Computed values

We ran optB86b-vdW on CaMnFeSi2 [I-4m2, no. 119] and found that its net moment is 0.7 μB/atom.
When the (11-20) face of Tl2CrF6 [P-3m1, no. 164] (8.7 Å film) is calculated with r²SCAN, the net moment is 0.2 μB/atom.
When the (110) face of VMn2As [Fm-3m, no. 225] (8.0 Å film) is calculated with PBEsol (remark: doubtful), the net moment is 0.3 μB/atom.
When NiGaO3 [R-3, no. 148] is calculated with r²SCAN, the net moment is 0.2 μB/atom.
We ran HISS on a (110) slab of ZrTiCu (about 9 Å thick, with Li for the outermost Cu) and found that its net moment is 0.4 μB/atom.
When the (010) face of MnCoB2 [Pmc21, no. 26] (7.9 Å film) is calculated with HSE06 (remark: doubtful: the cells may be in different spin or electronic states, so their differences needn't come from the stated change), the net moment is 1.0 μB/atom.
We ran r²SCAN on the (100) face of ScMnPt2 [I4/mmm, no. 139] (8.2 Å film) and found that its net moment is 1.1 μB/atom.
We ran r²SCAN on the (10-10) face of Sc2Co3Ga [P63/mmc, no. 194] (12.9 Å film) and found that its net moment is 0.7 μB/atom.